First-principles data

| formula | space group | case | theory | near-Fermi-level density of states (DOS, window half-width ≈ 0.2 eV) [states/eV per atom] |
|---|---|---|---|---|
| MgSnP | - | thin (10-11)-oriented layer, film thickness ~8 Å, plane indexed on the ordered lattice, Ge replacing the outermost Sn atoms | SCAN+rVV10 | 0.423 |
| Sc2Ni3Si | P6_3/mmc | (10-10) slab, 8.6 Å thin film | r2SCAN | 0.743 |
| VNiGe | P2_1/m | - | PBEsol | 0.594 |
| Au2Cu8Ge | - | thin (100)-oriented layer, film thickness ~13 Å, plane indexed on the ordered lattice, Ag replacing the outermost Au atoms | HSE06 | 0.257 |
| Ag3GeS4 | Pmn2_1 | (0 1 0) slab, 13.6 Å thin film | HSE06 | 0.419 |
| Nb3N | Pnma | (1 0 0) slab, 13.7 Å thin film | HSE06 | 0.369 |
| TiTe4 | P4/mcc | (1 1 0) slab, 18.2 Å thin film | WC | 0.349 |
| YScRuAg | P4mm | (1 1 0) slab, 4.7 Å thin film | r2SCAN | 0.671 |
| Mg4PdZn2 | - | thin (0001)-oriented layer, film thickness ~7 Å, plane indexed on the ordered lattice, Cd replacing the outermost Mg atoms | PBEsol | 0.409 |
| Hf2PdAu3 | P4mm | (1 1 0) slab, 7.4 Å thin film | r²SCAN+rVV10+SOC | 0.512 |
| Ni2AgCu5 | Pmm2 | (1 1 0) slab, 8.3 Å thin film | r2SCAN | 0.536 |
| Mg3Sc4Al | P4/mmm | (110) surface, 12.3 Å film | LDA | 1.301 |